Calculated properties

| Compound | Space group | System | Functional | Remark | Result |
|---|---|---|---|---|---|
| Ta3Ni4 | I4/mmm | -2% uniaxial strain along [100] | EAM (force field) | - | V/N 13.6 Å³/atom |
| Ag3Co3Al | R3m | - | SevenNet-l3i5 (machine-learned potential) | - | elastic stiffness c44 21.64 GPa; Poisson's ratio from the Hill-averaged bulk and shear moduli 0.380; isotropic aggregate VP 4.300 km/s; transverse acoustic velocity vT in polycrystalline form 1.892 km/s; Debye temperature (elastic) 260.9 K |
| C30H15IN9 | P1 | at 3 GPa | rVV10 | - | maximum spin magnetic moment on a single atom 0.013 Bohr magnetons |
| Ni12MgSi3 | P4/mmm | - | optB86b-vdW | - | D(E) averaged from about 0.4 eV below to about 0.4 eV above EF 0.872 states/eV per atom; spin polarisation of the electronic states near the Fermi level -8.99 %; maximum spin magnetic moment on a single atom 0.181 Bohr magnetons |
| InAl4As4Sb | R3m | -0.5% biaxial strain in the (0001) plane | GFN1-xTB (tight binding) | - | strain energy 0.439 meV/atom; average in-plane stress (tensile positive) -0.571 GPa |
| WAg3 | Pm-3m | - | WC | - | D(E) averaged from about 0.2 eV below to about 0.2 eV above EF 2.125 states/eV per atom; ⟨vF⟩ 1.775 10⁵ m/s |
| Mn3Ir | I4/mmm | +2.4% biaxial strain in the (001) plane | MACE-MPA-0 (machine-learned potential) | - | strain energy 8.168 meV/atom; average in-plane stress (tensile positive) 3.958 GPa |
| Ni2PdSn | Ama2 | at 4 GPa | HSE06 | - | D(E) averaged from about 0.2 eV below to about 0.2 eV above EF 0.302 states/eV per atom |
| delafossite AgGaO2 | R-3m | +0.8% uniaxial strain along [0001] | HSE06+BSE | - | n at 589 nm including e–h interaction 2.525 |
| ordered Zr0.5Ti0.5Se2 | P2/m | - | rVV10 | - | D(E) averaged from about 0.2 eV below to about 0.2 eV above EF 0.215 states/eV per atom |
| Au6InSb | Pmm2 | +1.5% uniaxial strain along [100] | PET-MAD-S 1.6 (machine-learned potential) | doubtful: it relaxed to a cell whose proportions differ from the given one's by over 8% | V/N 19.2 Å³/atom |
| TiMo2 | P63/mmc | on the lattice of TiCr2 | r²SCAN+rVV10 | - | D(E) averaged from about 0.4 eV below to about 0.4 eV above EF 0.658 states/eV per atom |
| Fe8Co3Pt2Ni3 | Amm2 | - | PET-OMat-S (machine-learned potential) | - | bulk modulus 167 GPa |
| Hf3AuN | Pm-3m | -1% biaxial strain in the (110) plane | PET-OMat-S (machine-learned potential) | - | strain energy 3.026 meV/atom; average in-plane stress (tensile positive) -2.884 GPa |
| Co5AlSi4 | P4/mmm | - | HSE06 | - | D(E) averaged from about 0.2 eV below to about 0.2 eV above EF 0.113 states/eV per atom; maximum spin magnetic moment on a single atom 0.993 Bohr magnetons |
| ZrRuCoGa | F-43m | - | PBEsol | - | D(E) averaged from about 0.4 eV below to about 0.4 eV above EF 0.304 states/eV per atom |
| TiSSe | Cm | - | r²SCAN+D3(BJ) | - | average distance from the Ti site to its 6 nearest neighbors 2.501 Å |
| Ni3In2Bi | P6/mmm | +2.25% biaxial strain in the (0001) plane | r2SCAN | - | D(E) averaged from about 0.2 eV below to about 0.2 eV above EF 0.704 states/eV per atom; strain energy 11.18 meV/atom; average in-plane stress (tensile positive) 4.345 GPa |
| Gd2Pd6In | P-3m1 | +1.5% uniaxial strain along [0001] | HSE06 | - | spin polarisation of the electronic states near the Fermi level 2.54 %; maximum spin magnetic moment on a single atom 7.097 Bohr magnetons; strain energy 0.954 meV/atom; σ (uniaxial, tension positive) 1.028 GPa |
| Cd6S5Te | R3 | - | EV93 | - | hole effective mass (harmonic mean over directions) 0.443 m_e |
| CuInSn | C2/m | on the lattice of AuInSn | PBEsol | - | average nearest-neighbour interatomic distance 2.730 Å; average distance from the Cu site to its 7 nearest neighbors 2.763 Å |
| LuSiO | R-3m | - | TM | - | V/N 16.1 Å³/atom |
| Ni2AgIn4 | R-3m | - | PBEsol+DMFT | - | computed bandgap energy 0.00 eV |
| EuLiP | P63/mmc | - | PET-OMat-S (machine-learned potential) | - | enthalpy of formation -1.04 eV/atom |